Q: What does PBEsol on rescaled r2SCAN geometries give for Cl trapped at a vacancy of N in Ti2AlN (P63/mmc) (Cl next to 6 Ti) (remark: not checked against measurements)?
A: The Eb of interstitial Cl to the vacancy (no ZPE, Eb > 0 for attraction) is 2.54 eV and the Eb(Cl–vacancy) for interstitial Cl (positive = bound, incl. r²SCAN ZPE) is 2.52 eV.

Task: estimate the RPBE on rescaled r2SCAN geometries result for the V_C–Cl complex in cubic TiC (Fm-3m, no. 225) (Cl next to 6 Ti and 12 C) (remark: not checked against measurements; the lowest interstitial has a host atom off its site, which may take a high barrier to reach).
Answer: Eb of interstitial Cl to the vacancy (no ZPE, Eb > 0 for attraction) 3.50 eV and Eb(Cl–vacancy) for interstitial Cl (positive = bound, incl. r²SCAN ZPE) 3.50 eV

Q: What does PBEsol on rescaled r2SCAN geometries give for the bound vacancy–chlorine pair in cubic Ag (Fm-3m, no. 225) (Cl next to 12 Ag) (remark: not checked against measurements)?
A: The Eb of interstitial Cl to the vacancy (no ZPE, Eb > 0 for attraction) is 3.19 eV and the Eb(Cl–vacancy) for interstitial Cl (positive = bound, incl. r²SCAN ZPE) is 3.21 eV.

Task: estimate the r2SCAN+rVV10 on rescaled r2SCAN geometries result for the V_Al–Cl complex in tetragonal TiAl (P4/mmm, no. 123) (Cl next to 4 Ti and 4 Al) (remark: not checked against measurements; run without spin, though r2SCAN would give the crystal moments).
Answer: Eb of interstitial Cl to the vacancy (no ZPE, Eb > 0 for attraction) 3.51 eV and Eb(Cl–vacancy) for interstitial Cl (positive = bound, incl. r²SCAN ZPE) 3.54 eV